First-principles data

crystal & space group & theory & remark & result \\
\hline
BaSbAs$_2$ & C2/m & r2SCAN+rVV10 & - & formation energy -0.8 eV atom⁻¹ \\
BaSnMoO6 & P42/mmc & r2SCAN meta-GGA & - & volume per atom 14 Å3/atom \\
Ga$_2$Si & Pmna & r2SCAN meta-GGA & - & total magnetic moment per atom 0.0 μB/atom \\
Rh$_3$F$_4$ & R$\bar{3}$ & r2SCAN meta-GGA & the magnetic order is undecided & highest magnetic moment on any atom 0.65 Bohr magnetons; magnetic polarization J 0.12 T; energy of the lowest non-ferromagnetic order relative to the ferromagnetic state 1 meV per magnetic atom \\